{"compound": "cubic NbIrCu4", "space_group": "F-43m", "method": "r2SCAN-L", "ΔH_f [eV/atom]": -0.1}
{"compound": "stannite Cu2ZnSnSe4", "observed": "Cu2ZnSnSe4 (I-4): formation enthalpy = -391.91 kJ/mol (298 K, calorimetry from elements)", "method": "r2SCAN+SOC", "ΔH_f [eV/atom]": -0.5}
{"compound": "BeMg3S4", "space_group": "Cm", "method": "SevenNet-l3i5 (machine-learned potential)", "ΔH_f [eV/atom]": -1.3}
{"compound": "cubic Sc4P3Se", "space_group": "Pm-3m", "method": "PET-OMAD-S (machine-learned potential)", "ΔH_f [eV/atom]": -1.6}
{"compound": "ZrVCu", "space_group": "Imma", "method": "BEEF-vdW", "remark": "doubtful: it includes the strain energy of another functional's geometry", "ΔH_f [eV/atom]": 0.0}
{"compound": "tetragonal Pt2AgCu5", "space_group": "P4/mmm", "method": "DFT (PBEsol)", "ΔH_f [eV/atom]": -0.1}
{"compound": "tetragonal Ti4As5", "space_group": "I4/m", "method": "DFT-LDA", "ΔH_f [eV/atom]": -0.8}
{"compound": "ScZn3InO6", "space_group": "R3m", "method": "r2SCAN-L", "remark": "doubtful: it includes the strain energy of another functional's geometry", "ΔH_f [eV/atom]": -2.1}
{"compound": "hexagonal Mn5Fe", "space_group": "P-62m", "method": "MACE-MPA-0 (machine-learned potential)", "ΔH_f [eV/atom]": 0.0}
{"compound": "orthorhombic Hf6Nb2WIn3", "space_group": "Cmmm", "method": "DFT (PBEsol)", "ΔH_f [eV/atom]": -0.2}
{"compound": "cubic Cs2KMoF6", "space_group": "Fm-3m", "method": "BEEF-vdW", "ΔH_f [eV/atom]": -2.8}
{"compound": "monoclinic ordered Mg0.5Zn0.5GeAs2", "space_group": "Pc", "method": "DFT (PBEsol)", "ΔH_f [eV/atom]": -0.2}